Simulation summary

Q: What does HSE06 hybrid DFT give for a Si vacancy with added 3 H near the interface of nitrided SiO2 on 4H-SiC(11-20) (site 2.2 Å into 4H-SiC from slab interface 1) (remark: one site in one model; this method missed its lab check)?
A: The trap energy E_T − E_V for the +1/0 transition, with E_V of 4H-SiC is 0.54 eV and the trap energy E_T − E_V for the 0/-1 transition, with E_V of 4H-SiC is 1.60 eV.